Crystal	Space group	observed	Theory	Bulk modulus K [GPa]
YAg2B2C	I4/mmm	-	PBEsol	149
NiAgCu2	P4/mmm, #123	-	PBEsol	166
InBP2	R3m, #160	-	PBEsol	86
Mo3W	Fm-3m, #225	-	PET-OMAD-S (machine-learned potential)	269
rock-salt CsF	-	bulk modulus = 23.89 GPa (NaCl structure, 298 K, from single-crystal elastic constants)	PBE	21
RhAl3	P-6m2	-	PBEsol	111
HfTaB4	Pmmm	-	PET-OMAD-S (machine-learned potential)	249
InGaAlP3	Imm2	-	PET-OMAD-S (machine-learned potential)	75